Simulation summary

compound	space group	case	functional	remark	result
cobalt disilicide (CoSi₂)	Fm3̄m	fluorite-type structure, under a constant hydrostatic pressure of 4 GPa, in shear on (001) along [110], other stresses relaxed, stress and strain counted from the hydrostatic state	r²SCAN	past the first instability in r2SCAN	frequency of the softest non-translational phonon mode in a small supercell under 14% shear strain (negative values denote imaginary modes) -1.96 THz
Al	Fm-3m	in tension along [100], other stresses relaxed	r²SCAN	past the first instability in r2SCAN	min. phonon freq. (20% tensile strain, small-supercell q-points, excl. Γ acoustic modes, imaginary if < 0) -1.50 THz; min. phonon freq. (22.5% tensile strain, small-supercell q-points, excl. Γ acoustic modes, imaginary if < 0) -2.02 THz; min. phonon freq. (25% tensile strain, small-supercell q-points, excl. Γ acoustic modes, imaginary if < 0) -2.44 THz
tungsten (W)	Im3̄m	biaxial tension, εxx = εyy, σzz = 0, z ⊥ (110)	r²SCAN	past the first instability in r2SCAN	lowest vibrational frequency of a small supercell biaxially strained by 10% (rigid translations removed, imaginary shown as negative) 1.48 THz
molybdenum (Mo)	Im3̄m	under uniaxial strain perpendicular to (111), in-plane lattice parameters fixed	r²SCAN	past the first instability in r2SCAN	min. phonon freq. (15% tensile strain, small-supercell q-points, excl. Γ acoustic modes, imaginary if < 0) -0.48 THz; min. phonon freq. (18% tensile strain, small-supercell q-points, excl. Γ acoustic modes, imaginary if < 0) -1.13 THz; min. phonon freq. (27% tensile strain, small-supercell q-points, excl. Γ acoustic modes, imaginary if < 0) -2.61 THz
copper (Cu)	Fm3̄m	biaxial tension, εxx = εyy, σzz = 0, z ⊥ (100)	r²SCAN	-	lowest vibrational frequency of a small supercell biaxially strained by 5% (rigid translations removed, imaginary shown as negative) 2.16 THz
silicon nitride (Si₃N₄)	P6₃/m	β-Si₃N₄ structure, uniaxial compression along [0001], all other stress components relaxed	r²SCAN	past the first instability in r2SCAN	frequency of the softest non-translational phonon mode in a small supercell under 12% compressive strain (negative values denote imaginary modes) 6.03 THz; frequency of the softest non-translational phonon mode in a small supercell under 14% compressive strain (negative values denote imaginary modes) 5.81 THz; frequency of the softest non-translational phonon mode in a small supercell under 16% compressive strain (negative values denote imaginary modes) 5.56 THz; frequency of the softest non-translational phonon mode in a small supercell under 25% compressive strain (negative values denote imaginary modes) -14.87 THz
NiAl	Pm-3m	in compression along [111], other stresses relaxed	r²SCAN	past the first instability in r2SCAN	frequency of the softest non-translational phonon mode in a small supercell under 12% compressive strain (negative values denote imaginary modes) -0.94 THz; frequency of the softest non-translational phonon mode in a small supercell under 20% compressive strain (negative values denote imaginary modes) -5.27 THz; frequency of the softest non-translational phonon mode in a small supercell under 30% compressive strain (negative values denote imaginary modes) -11.77 THz
indium phosphide (InP)	F4̄3m	tensile loading in the [211] direction, uniaxial stress state	r²SCAN	-	min. phonon freq. (17.5% tensile strain, small-supercell q-points, excl. Γ acoustic modes, imaginary if < 0) 1.15 THz
iridium (Ir)	Fm3̄m	constant hydrostatic P = 4 GPa, tension ∥ [111], other σij relaxed, σ and ε referenced to the state under P alone	r²SCAN	past the first instability in r2SCAN	min. phonon freq. (10% tensile strain, small-supercell q-points, excl. Γ acoustic modes, imaginary if < 0) -1.71 THz; min. phonon freq. (15% tensile strain, small-supercell q-points, excl. Γ acoustic modes, imaginary if < 0) -3.23 THz
TiN	Fm-3m	in tension along [111], other stresses relaxed	r²SCAN	-	min. phonon freq. (15% tensile strain, small-supercell q-points, excl. Γ acoustic modes, imaginary if < 0) -0.32 THz
Ta	Im-3m	in shear on (110) along [001], other stresses relaxed	r²SCAN	-	frequency of the softest non-translational phonon mode in a small supercell under 10.5% shear strain (negative values denote imaginary modes) 0.56 THz; frequency of the softest non-translational phonon mode in a small supercell under 14% shear strain (negative values denote imaginary modes) 0.39 THz
ruthenium (Ru)	Fm3̄m	tensile loading in the [100] direction, uniaxial stress state	r²SCAN	-	min. phonon freq. (5% tensile strain, small-supercell q-points, excl. Γ acoustic modes, imaginary if < 0) 2.37 THz
gallium oxide (Ga₂O₃)	C2/m	isostructural with β-Ga2O3, a > c > b, 104° between a and c, shear plane (001), shear direction [010], remaining stresses relaxed	r²SCAN	-	frequency of the softest non-translational phonon mode in a small supercell under 8.8% shear strain (negative values denote imaginary modes) 2.68 THz
gallium arsenide (GaAs)	F4̄3m	relaxed (111)[112̄] shear, constant hydrostatic P = 4 GPa, stress and strain measured from the pressurized state	r²SCAN	-	frequency of the softest non-translational phonon mode in a small supercell under 24.5% shear strain (negative values denote imaginary modes) 1.83 THz
aluminum nitride (AlN)	P6₃mc	wurtzite, uniaxial compression along [21̄1̄0], all other stress components relaxed	r²SCAN	past the first instability in r2SCAN	frequency of the softest non-translational phonon mode in a small supercell under 16% compressive strain (negative values denote imaginary modes) 3.59 THz; frequency of the softest non-translational phonon mode in a small supercell under 18% compressive strain (negative values denote imaginary modes) 3.12 THz; frequency of the softest non-translational phonon mode in a small supercell under 28% compressive strain (negative values denote imaginary modes) -19.42 THz
gallium nitride (GaN)	P6₃mc	wurtzite-type, pure shear stress on (0001) along [11̄00] added to a fixed isotropic tension of 2 GPa, cell otherwise relaxed, stress and strain taken from the prestressed state	r²SCAN	-	frequency of the softest non-translational phonon mode in a small supercell under 31.5% shear strain (negative values denote imaginary modes) 1.32 THz
silicon carbide (SiC)	P6₃mc	4H polytype, [21̄1̄0] uniaxial compression, all other stress components zero	r²SCAN	-	frequency of the softest non-translational phonon mode in a small supercell under 12% compressive strain (negative values denote imaginary modes) 5.47 THz; frequency of the softest non-translational phonon mode in a small supercell under 16% compressive strain (negative values denote imaginary modes) 5.16 THz
Al2O3	R-3c	corundum-type structure, in tension along [2-1-10], other stresses relaxed	r²SCAN	past the first instability in r2SCAN	min. phonon freq. (15% tensile strain, small-supercell q-points, excl. Γ acoustic modes, imaginary if < 0) -4.53 THz